Calculated properties

Within PET-MAD-S 1.6 (machine-learned potential), ordered Mg0.25Zn0.75Rh [#166] is found to have a formation energy of -0.46 eV per atom.
A neutral H interstitial in Ba5Mg4In4 [P-1] (26-atom cell, from the pure elements) was studied in r2SCAN+SOC (remark: doubtful: it includes the strain energy of another functional's geometry), where its formation energy equals -0.78 eV.
Within DFT (PBEsol), germanium substituting for gallium (site 3 of 4) in Ca-Ni-Ga compound CaNi4Ga8 [#12] (substituted fraction x = 1/16) is found to have a substitution energy of 0.43 eV.
A neutral tellurium vacancy (site 3 of 3) in Cd2 Pb4 Se3 Te3 [#8] (relative to the pure elements, supercell of 36 atoms) was studied in r2SCAN+rVV10, where its formation energy equals 2.19 eV.
As1 O12 Sb3 Sc4 [#160] was studied in DFT (PBEsol), where its static dielectric constant equals 12.4.
Within r2SCAN meta-GGA, chromium substituting for silver in delafossite AgAlO2 [#166] (7.69% Cr doping) is found to have a net spin moment of the cell of 5 μB.
Within DFT (PBEsol), the (001) face of Cr-Cu-Al compound CrCuAl [#129] (film thickness 8.4 Å) is found to have a work function of 4.86 eV.
Within HSE06 hybrid DFT, palladium substituting for aluminum in Pt-Al compound Pt3Al [#140] (25% Pd doping) is found to have a density of states within about 0.4 eV of the Fermi level of 0.636 states/eV per atom.
A neutral zinc vacancy in Co-Zn compound Co3Zn [#187] (calculated in a cell of 36 atoms) was studied in DFT (PBEsol), where its density of states within about 0.4 eV of the Fermi level equals 0.988 states/eV per atom, its spin polarisation near the Fermi level equals -42.62 % and its largest spin moment on one atom equals 1.605 μB.
MgGa3 [Pm-3m] was studied in SCAN (remark: doubtful), where its density of states within about 0.4 eV of the Fermi level equals 0.389 states/eV per atom.
Within HSE06 hybrid DFT, tungsten substituting for vanadium in V-Ni-Ga compound VNi2Ga [#139] (substituted fraction x = 1/8) (remark: doubtful: it relaxed to a cell whose proportions differ from the given one's by over 8%) is found to have a substitution energy of 1.11 eV.
Within r2SCAN+rVV10, the (001) face of Pd-Au-Sn compound Pd8AuSn2 [#71] (film thickness 12.0 Å) is found to have a work function of 4.86 eV.
titanium niobium nickel silicide (TiNbNi2Si4) [#99] was studied in r2SCAN meta-GGA, where its lattice constant a equals 3.560 Å and its lattice constant c equals 8.516 Å.
Pb substituting for Al (11-fold site) in Fe5Al8 [I-43m] (1 in 16) was studied in r2SCAN meta-GGA, where its lattice constant a equals 8.890 Å, its mean distance from the doped site to its 11 nearest neighbours equals 2.786 Å and its change in volume per atom equals 3.967 %.
Within DFT (PBEsol), the (100) face of Pu-Ni-In compound Pu2Ni2In [#127] (film thickness 3.5 Å) (remark: not the ground state) is found to have a mean distance to the nearest neighbour of 2.488 Å, a distance between the film's outermost nuclei of 2.733 Å and a shortest distance between two atoms of 2.353 Å.
Within rSCAN, a neutral aluminum vacancy (site 4 of 4) in Ca-Mg-Al compound CaMg3Al8 [#156] (calculated in a cell of 36 atoms) is found to have a density of states within about 0.4 eV of the Fermi level of 0.420 states/eV per atom.
The (11-20) face of calcium platinum phosphide (CaPtP) [#187] (film thickness 22.1 Å) was studied in r2SCAN meta-GGA, where its density of states within about 0.2 eV of the Fermi level equals 0.456 states/eV per atom.
Within HSE06 hybrid DFT, the C1 Ge6 Si1(11-20) surface [#160] (film thickness 7.6 Å) is found to have a theoretical smallest direct gap of 0.699 eV.
the Ta-Rh-Cu-Ni compound TaRhCu2Ni2 [#44] was studied in rev-vdW-DF2, where its formation energy equals -0.20 eV per atom.
An isolated sheet of Se2 Te1 [#166] (3-layer) was studied in MGGAC, where its electron affinity equals 5.08 eV.
Within r2SCAN meta-GGA, the (010) surface of YPd6Zn5 [Cmmm] (6.2 Å film) is found to have a work function of 4.39 eV.
Within HSE06 hybrid DFT, the (110) face of Au-In-Sn compound Au6InSn3 [#36] (film thickness 13.9 Å) is found to have a work function of 4.46 eV.
Within DFT (PBEsol), the (100) face of V-Ru compound V5Ru2 [#12] (film thickness 4.6 Å) is found to have a surface energy of 3.45 J/m².
Within HSE06 hybrid DFT, nickel substituting for iridium (site 1 of 2) in W-Ir-Co compound W2Ir3Co3 [#38] (substituted fraction x = 1/12) is found to have a density of states within about 0.4 eV of the Fermi level of 0.336 states/eV per atom, a spin polarisation near the Fermi level of 31.70 %, a net spin moment of the cell of 17.53 μB and a largest spin moment on one atom of 1.954 μB.
Within HSE06 hybrid DFT, neutral hydrogen at an interstitial site in La-Ir-Au compound La3IrAu [#63] (calculated in a cell of 30 atoms) is found to have a density of states within about 0.4 eV of the Fermi level of 0.703 states/eV per atom.
Lead substituting for silver in silver iridium fluoride (Ag2IrF6) [#162] (8.33% Pb doping) was studied in r2SCAN meta-GGA (remark: doubtful: the cells may differ in a second way, such as a distortion that only some of them made, so their differences needn't come from the stated change), where its density of states within about 0.4 eV of the Fermi level equals 0.236 states/eV per atom and its spin polarisation near the Fermi level equals -84.50 %.
Within AM05, the Al1 Ga2 N1 P2(100) surface [#119] (film thickness 3.6 Å) is found to have an electron affinity of 3.87 eV.
Ca2RuCuO6 [R3] was studied in r2SCANh (remark: doubtful), where its net magnetic moment equals 0.10 μB per atom.
Within DFT (PBEsol), Al2 C1 N5 Ti8 [#164] is found to have a density of states within about 0.4 eV of the Fermi level of 0.341 states/eV per atom.
Within r2SCAN+D3(BJ)-ATM, hafnium substituting for bismuth (site 1 of 3) in bismuth indium selenide (Bi3InSe6) [#8] (substituted fraction x = 1/9) is found to have a largest spin moment on one atom of 0.106 μB.
Within PET-OMat-S (machine-learned potential), the (100) face of Fe-Rh-Co compound FeRhCo2 [#119] (film thickness 3.6 Å) is found to have a surface energy of 2.29 J/m².
The (110) surface of B2PAs [I-42d] (11.5 Å film) was studied in LDA+SOC, where its electron affinity equals 5.43 eV.